crystal & symmetry & functional & modulus of elasticity in shear [GPa] & modulus of elasticity [GPa] \\
\hline
Sm(SeO₄)(OH) & P1̄ & r²SCAN+rVV10 & 25 & 67 \\
Na3TmSi2O7 & P63 & r2SCAN & 48 & 120 \\
CsRhTe2 & R-3m & r²SCAN+rVV10 & 25 & 65 \\
Ba$_3$KSbTe$_2$ & #9 & r²SCAN+rVV10 & 17 & 42 \\
KO$_4$Sc$_3$ & #166 & r2SCAN & 84 & 210 \\
BaLaNO$_3$Si & #19 & r2SCAN & 58 & 149 \\
Mn2Pd5Al & Pbam & r2SCAN & 62 & 164 \\
N$_3$O$_2$RbZr$_4$ & #160 & r2SCAN & 96 & 243 \\
BaHf$_6$N$_9$ & #10 & r2SCAN & 79 & 203 \\
La$_2$NiSi & #11 & r2SCAN & 24 & 64 \\
Ba$_8$ISb$_5$ & #82 & r²SCAN+rVV10 & 18 & 45 \\
Ca3Al2Ti3O12 & Ia-3d & PBEsol & 73 & 185 \\